First-principles data

cubic Ca3LaH8 (Pm-3m) was studied in DFT (r2SCAN), where its mean atomic volume equals 14 A^3/atom.

Within DFT (r2SCAN), hexagonal NaSrPO4 (P6_1) is found to have a mean atomic volume of 14 A^3/atom.

monoclinic MgI2·2H2O (C2/m) was studied in r2SCAN+rVV10, where its mean atomic volume equals 17 A^3/atom.

cubic CaIn (Pm-3m) was studied in DFT (r2SCAN), where its mean atomic volume equals 28 A^3/atom.